First-principles data

We ran r2SCAN+rVV10 on the band of the symmetric Ge-H stretch of GeH3 bonded to Si (2 modes per cell) at the reacting site after the step Ge2H6(g) → GeH3* + GeH3* (at the two atoms of one dimer (bare Si and bare Si)) on Si(001)-(2×1) slab with the remaining surface sites passivated by hydrogen (2.4 nm² per periodic cell) (remark: not checked against measurements; this method's intensities are noisy on Si and Ge, and weak ones by twofold or more; the product may have lower forms) and found that its infrared intensity (per cell, field normal to the surface) is 60 km/mol.